- AgPt2Ru3(010) surface (No. 8), 5.4 Å thick: DFT (r2SCAN) surface energy 2.19 J/m^2
- Nd2LiO3H (No. 71): HISS total magnetic moment per atom 0.86 μ_B/atom
- Be17Zr2 (R-3m), neutral Be vacancy (12-fold site), 38-atom cell, Be-rich: DFT (PBEsol) formation energy 2.05 eV
- Ti6C2O (No. 136): hybrid DFT (HSE06) electronic DOS in a window of about ±0.4 eV centered on the Fermi energy 0.380 states/eV per atom
- Mo2TaCN2 (No. 187): GAM electronic DOS in a window of about ±0.2 eV centered on the Fermi energy 0.339 states/eV per atom
- mercuric selenide(110) surface (No. 31), 7.8 Å thick: DFT (r2SCAN) CBM depth below vacuum 4.54 eV
- Cu13Pt2(100) surface (No. 2), 10.6 Å thick: DFT (r2SCAN) WF 4.54 eV
- Mo4W2C5Si (No. 156): HSE12 electronic DOS in a window of about ±0.4 eV centered on the Fermi energy 0.218 states/eV per atom